BaSr3S4 in P63/mmc | HSE06 | energy relative to the composition-weighted average of BaS and SrS in their P63/mmc forms 21.21 meV atom⁻¹
Al6C3N2 in R-3m, In substituting for Al (next to 1 N), 4.17% In | r²SCAN | unit cell dimension a 3.269 Å | lattice constant c 40.59 Å | ⟨dNN⟩ at the dopant site 2.019 Å | atomic volume change ΔΩ/Ω0 1.655 %
lanthanum niobium oxide (La2NbO5) in I4/m, no. 87, neutral La-on-Nb antisite (La(Nb)), 32-atom cell | r²SCAN | average outward displacement of the defect's nearest neighbors 0.096 Å | maximum displacement of a host atom from its unrelaxed position 0.925 Å
indium gallium aluminum antimonide (InGaAlSb3) in P3m1, no. 156 | PBEsol0 | calculated largest energy gap near the Fermi level 1.027 eV | calculated occupied-unoccupied gap 1.027 eV
In3BAs2Sb2 in Cm, no. 8 | r2SCAN+D4 (remark: doubtful: it includes the strain energy of another functional's geometry) | ΔEf -0.1 eV atom⁻¹
chromium manganese silicide (Cr5MnSi2) in P-4m2, no. 115, neutral Mn vacancy defect (Vac(Mn)), 32-atom cell, from the pure elements | PBEsol | defect formation energy 2.4 eV
molybdenum aluminum nitride (MoAlN2) in P3m1, no. 156 | PBEsol | mean density of states in a window of roughly ±0.4 eV centred on EF 0.616 states/eV per atom
strontium cobalt germanide (SrCoGe2) in R-3m, no. 166, (11-20) face, 4.0 Å film | HSE06 (remark: doubtful: it includes the strain energy of another functional's geometry) | surface energy γ 0.8 J/m^2
Sr3SiO in Pnma, (100) surface, 3.5 Å film | r2SCAN+rVV10 | surface energy γ 0.8 J/m^2
Cu-Ag-In-Bi compound CuAgIn12Bi2 in I4/mmm, no. 139 | PBEsol | mean density of states in a window of roughly ±0.4 eV centred on EF 0.419 states/eV per atom | highest Gamma-point phonon wavenumber of the calculated cell 136.1 cm-1
thallium silver hydride (Tl3AgH4) in Imm2, no. 44 | PET-MAD-S 1.6 (machine-learned potential) (remark: doubtful: it relaxed to a cell whose proportions differ from the given one's by over 8%) | ΔEf 0.3 eV atom⁻¹
lithium calcium bromide (Li2CaBr4) in C2/m, no. 12, (1 1 0) face, 12.1 Å film | PBEsol | electron affinity χ 2.5 eV
bcc niobium, substitutional Pt atom (Pt(Nb)), 1 in 32 | BLYP | mean density of states in a window of roughly ±0.4 eV centred on EF 1.315 states/eV per atom
Cu-Zn-Ga compound Cu6ZnGa in P-6m2, no. 187 | mBEEF | mean density of states in a window of roughly ±0.4 eV centred on EF 0.280 states/eV per atom
lutetium bismuth oxide (LuBi3O6) in R-3, no. 148, Y substituting for Lu (Y(Lu)) (site 1 of 2), 1 in 4 | PBEsol | unit cell dimension a 10.11 Å | lattice constant c 11.14 Å | average bond length at the dopant site (6 nearest neighbors) 2.250 Å | atomic volume change ΔΩ/Ω0 0.455 %
Ca-La-In-Sn compound CaLaInSn in F-43m, no. 216 | LDA | mean density of states in a window of roughly ±0.4 eV centred on EF 0.693 states/eV per atom
cerium tin sulfide (Ce3SnS8) in Pm-3m, no. 221 | PBEsol (remark: doubtful: the cell and its end members may not have kept one structure) | energy relative to the composition-weighted average of CeS2 and SnS2 in their Fm-3m forms 13.68 meV atom⁻¹
Ge6SSeTe4 in P1, no. 1 | HISS | calculated largest energy gap near the Fermi level 0.786 eV | calculated occupied-unoccupied gap 0.786 eV
ordered PbS0.5Se0.5(1 0 1) surface in P4/nmm, no. 129, 12.3 Å film | HSE06 | surface energy γ 0.3 J/m^2
tantalum boride (Ta3B2) in P4/mbm, no. 127, vanadium substituting for Ta (12-fold site), 1 in 18 | r2SCAN+D3(BJ) | ΔE_sub -0.2 eV
In-Sn-Bi compound InSnBi in P3m1, no. 156, neutral Sn-on-Bi antisite (Sn(Bi)), 27-atom cell | OFR2 | mean density of states in a window of roughly ±0.4 eV centred on EF 0.547 states/eV per atom
NbIr3 in Pm-3m, (311) surface, 7.0 Å film | SCAN+rVV10 | workfunction 4.8 eV
nickel bismuth telluride (NiBiTe) in P3m1, no. 156 | SevenNet-l3i5 (machine-learned potential) | ΔEf -0.2 eV atom⁻¹
ordered Ga0.5In0.5As(1 1 0) surface in Pmc2_1, no. 26, 10.7 Å film | r2SCAN-L | IP 5.0 eV